DFT results

With RPBE, we obtain for the Σ7(321)[-111] symmetric tilt GB of CsCl-type NiAl with Mn replacing Al (1.09 at/nm² of solute) (remark: not checked against measurements) an E$_{seg}$ at the most stable site vs. the same site type in bulk NiAl (negative if bound) of -0.15 eV.